Calculations on the (11-20) surface of In3Al2P5 (space group R3m) (8.2 Å film) with PET-MAD-S 1.6 (machine-learned potential) yield an E_surf of 0.8 J m⁻².
Calculations on cubic ZnTe(110) surface (17.5 Å thick) with SevenNet-l3i5 (machine-learned potential) yield an E_surf of 0.2 J m⁻². As measured, it has a surface energy of 0.56 J/m² ((110) face, fracture energy, fracture experiments).
Calculations on 2H-GaSb(101̄0) surface (7.5 Å thick) with PET-OMat-S (machine-learned potential) yield an E_surf of 0.4 J m⁻².
Calculations on Al₂NP(112̄0) surface (space group R3m, No. 160) (3.5 Å thick) with vdW-DF (remark: doubtful: it includes the strain energy of another functional's geometry) yield an E_surf of 0.6 J m⁻².
Calculations on GeSiO₄(010) surface (space group Cmmm, No. 65) (12.3 Å thick) with GGA-PBE yield an E_surf of 0.9 J m⁻².
Calculations on beta-Si₃N₄(0001) surface (5.9 Å thick) with RPBE (remark: doubtful: it includes the strain energy of another functional's geometry) yield an E_surf of 2.4 J m⁻². Experiment gives Si3N4 (phase not stated) a mean surface energy of 1.8 J/m² (clean powder).
Calculations on PtCoOSe(112̄0) surface (space group R3m, No. 160) (7.7 Å thick) with GGA-PBE (remark: doubtful: it includes the strain energy of another functional's geometry) yield an E_surf of 0.4 J m⁻².
Calculations on ZrV₂CN₂(112̄0) surface (space group P3m1, No. 156) (6.1 Å thick) with PW91 (remark: doubtful: it includes the strain energy of another functional's geometry) yield an E_surf of 2.2 J m⁻².